Calculated properties

Compound, Space group, Method, Mean Sc Bader volume [Å^3], Mean Ge Bader volume [Å^3], Mean Si Bader volume [Å^3], Mean S Bader volume [Å^3]
Sc6Ge2SiS3, "C2/m, #12", DFT (r2SCAN), 11.1, 29.2, 29.1, 26.2